Calculated properties

## ZrSi2 [Cmcm], interstitial C, another low site, C next to 3 Si and 2 Zr, 1.83 Å from the nearest ideal Si site
r2SCAN+rVV10 on rescaled r2SCAN geometries results
remark: not checked against measurements
ΔE without ZPE vs. the lowest-energy r2SCAN site (C next to 3 Si and 2 Zr): 0.13 eV

## cobalt metal [P6_3/mmc], interstitial fluorine (F_i), ferromagnetic, another low site, F next to 4 Co, 1.49 Å from the nearest ideal Co site
r2SCAN on rescaled RPBE geometries results
remark: not checked against measurements; this functional tends to overestimate metals' moments
site energy relative to the RPBE ground-state site (F with 6 Co neighbours), no zero-point correction: -0.02 eV

## dititanium nitride [P4_2/mnm], interstitial chlorine (Cl_i), another low site, Cl next to 6 Ti and 2 N, 1.77 Å from the nearest ideal Ti site
RPBE on rescaled r2SCAN geometries results
remark: not checked against measurements; the lowest interstitial has a host atom off its site, which may take a high barrier to reach
energy above the r2SCAN most stable configuration, 6-fold Ti-coordinated Cl with host N shifted from its lattice positions, ZPE not included: 0.12 eV